## AgPd5Sn3 (P6_3/mcm), (10-10) slab, 13.7 Å slab
r2SCAN results
vacuum work function: 4.70 eV